Calculated properties

With r2SCAN+rVV10, we obtain for a top Hf atom (originally bonded to 5 F and 1 O) carrying 2 CH3 (the surface has 2 F fewer) on a-HfO<sub>2</sub> with 6.7 F/nm² (surface unit cell of 1.19 nm²) (remark: a state may be metastable; one patch of a glass that a learned potential made; the surface is metastable, as it has a lower form) an atomic charge of Hf from Bader analysis of 2.59 e, a Σq_Bader over the ligands of -1.10 e, a displacement of the Hf atom toward the vacuum of -0.05 Å, a shortest Hf–surface bond length of 1.96 Å and a number of unbroken bonds between the Hf atom and the surface of 4.

With r2SCAN+rVV10, we obtain for the added Hf atom (originally bonded to 6 F) carrying 2 C2H5 (the surface has 2 F fewer) on (100) HfF<sub>4</sub> with one additional HfF<sub>4</sub> unit (surface unit cell of 1.52 nm²) an atomic charge of Hf from Bader analysis of 2.52 e, a Σq_Bader over the ligands of -0.90 e, a displacement of the Hf atom toward the vacuum of -0.09 Å, a shortest Hf–surface bond length of 2.06 Å and a number of unbroken bonds between the Hf atom and the surface of 4.